Calculated properties

According to r2SCAN with HSE06 band edges, a N monovacancy (V_N) in orthorhombic Ga2AlN3 in Imm2, no. 44 (Wyckoff 4d, x = 0, y = 0.16, z = 0.76) has a number of unpaired electrons (q = +3) of 0.00, a number of unpaired electrons (q = +2) of 1, a number of unpaired electrons (q = +1) of 0.00, a number of unpaired electrons (q = 0) of 1 and a number of unpaired electrons (q = -1) of 0.00.